Calculated properties

Calculations on Mg_6 on clean TiN(100) (lowest form found, unreacted with the surface) with r2SCAN+rVV10 (remark: this method missed its lab check; a larger cell may hold a lower, longer shape) yield a binding energy per atom against isolated adatoms (positive if bound) of 0.65 eV, an energy to detach one atom as an isolated adatom of 0.76 eV, an energy per atom relative to the bulk metal of 0.34 eV, a binding energy per atom against free atoms (positive if bound) of 1.48 eV, an energy to split into adsorbed clusters of 4 and 2 atoms of 0.80 eV and an energy to split into adsorbed clusters of 3 and 3 atoms of 1.14 eV. With G0W0 from r2SCAN + r2SCAN relaxation energies, we obtain for substitutional boron on the oxygen site in alpha-aluminum oxide (space group R-3c) (remark: the host's gap may be too narrow; not converged with the cell's size; not checked against measurements) a transition level above valence band (+3/+2) of 4.77 eV. Calculations on atomic Cl adsorbed on Si-terminated CoSi2(111) precovered with 3.4 (EtCp) per nm² (1.49 nm² cell) with RPBE//rev-vdW-DF2 (remark: the same calculation in rev-vdW-DF2 missed its lab check on clean surfaces; the layer rearranges into a lower form than its reference) yield an adsorption energy (negative if bound) of -2.05 eV. With transition-state theory on rev-vdW-DF2//r2SCAN+rVV10, we obtain for the reaction O-H* + SiCl4 → O-SiCl3* + HCl (first ligand exchange) on hydroxylated β-Ga2O3(010) (5.8 terminal OH nm⁻², 5.8 bridging OH nm⁻²) (1.37 nm² cell) (remark: r2SCAN+rVV10 missed its lab check on barriers; a higher saddle may lie on the way; other bonds change too) a log10 of the rate constant of crossing the barrier in s⁻¹ (from the adsorbed state, 100 °C) of 6.1, a log10 of the rate constant of crossing the barrier in s⁻¹ (from the adsorbed state, 200 °C) of 8.0, a log10 of the rate constant of crossing the barrier in s⁻¹ (from the adsorbed state, 300 °C) of 9.3 and a log10 of the rate constant of crossing the barrier in s⁻¹ (from the adsorbed state, 400 °C) of 10.1. Calculations on a Ga atom (bonded to 4 O; 3.24 Å from the defect) at an O vacancy holding two H (charge +2; as one H on metal and a hydroxyl; the missing O was bonded to 1 In and 2 Ga; nearest metals Ga at 1.8 Å, In at 2.2 Å, Ga at 2.5 Å, Ga at 3.4 Å and Ga at 3.8 Å) in amorphous mixed oxide of indium, gallium and zinc in the atomic proportions 2:3:1 with HSE06 on r2SCAN geometries (remark: such values missed their lab check; a learned potential made the glass) yield a quadrupole coupling C_Q of ⁷¹Ga of 7.4 MHz. Calculations on Be on B's site in TaB2 (space group P6/mmm) with r2SCAN yield a Bader charge of Be of 1.44 e, a magnetic moment of Be of 0 μB, a relaxation volume of 2.1 Å³ and a shortest Be-B distance of 1.84 Å. Calculations on perovskite SrTiO3 with 4 Ba for Sr in 8 formula units (one quasi-random cell, (111) film at -2% biaxial strain, space group C2/c, pseudocubic axes a ≤ b ≤ c) with LDA (remark: the same calculation in r2SCAN+rVV10 missed its lab check; functionals disagree on whether it's polar; for one orientation of the dopants; its symmetry isn't settled; r2SCAN+rVV10 missed a lab check of how strain shifts anatase's soft mode; omits the quantum motion that keeps real SrTiO3 non-polar) yield a soft-mode frequency along a of 10 cm-1, a soft-mode frequency along b of 10 cm-1, a soft-mode frequency along c of 10 cm-1, a soft-mode share of the ionic permittivity along a of 0.97, a soft-mode share of the ionic permittivity along b of 0.97 and a soft-mode share of the ionic permittivity along c of 0.96. With HSE06 on r2SCAN+rVV10 geometries, we obtain for the P21/c monoclinic phase of HfO2 with Sc dopants on 6.25% of cation sites and Mo co-dopants on 3.12% (stress-free, one quasi-random Hf29Sc2MoO64 cell) (remark: not checked against measurements) an energy relative to the polar Pca21 phase of -66.8 meV per formula unit. Calculations on the reaction Si-H* + SiH2(NMe2)2 → Si-SiH2(NMe2)* + HNMe2 (ligand exchange on a hydrogen-ended surface) on H-terminated Si(100)-(2×1) with one H per dimer atom (1.18 nm² cell) with rev-vdW-DF2//r2SCAN+rVV10 (remark: not checked against measurements; a higher saddle may lie on the way; includes a rearrangement after desorption) yield an overall barrier (largest rise from any state to a later one, desorption included) of 0.92 eV. With HSE06, we obtain for Zr on the Hf sublattice at the (110) twin boundary of monoclinic HfO2 (charge 0, one solute atom per 1.15 nm²) (remark: not checked against measurements) a segregation energy from a substitutional site in bulk HfO2 (negative if bound) (most stable site) of -0.03 eV. Calculations on a silicon interstitial in tungsten disilicide (space group I4/mmm) with r2SCAN (remark: this method missed its lab check on diffusion in compounds; may not be converged with the cell's size) yield an activation energy of diffusion, formation plus migration (in the basal plane, stoichiometric crystal at 300 °C) of 6.34 eV and an activation energy of diffusion, formation plus migration (along c, stoichiometric crystal at 300 °C) of 8.47 eV. Calculations on the reaction Ti(CH3CH(CH2)O)(CH3CH(CH3)O)3* → Ti(CH3CH(CH3)O)3* + CH3CH(CH2)O* on Si/Ti-terminated C54-TiSi2(131) (axes a < b < c) with harmonic transition-state theory on rev-vdW-DF2 (remark: this method missed its lab check on barriers; the saddle has no imaginary mode on a rigid slab) yield a log10 of the forward rate constant in s⁻¹ (200 °C) of 11.4, a log10 of the forward rate constant in s⁻¹ (300 °C) of 11.6, a log10 of the forward rate constant in s⁻¹ (400 °C) of 11.8 and a log10 of the backward rate constant in s⁻¹ (300 °C, per site at unit coverages) of -2.4.